Computed values

[PBEsol] LaBi3, (100) slab, ~9 Å slab cut parallel to {110} of the tetragonal parent structure, with Pb occupying the outermost Bi sites (remark: doubtful): density of states within about 0.2 eV of the Fermi level = 0.697 states/eV per atom
[PBEsol] BaAu3Si (C2/m, #12), La_{Ba} center, 1 in every 6 substituted: substitution energy = -0.27 eV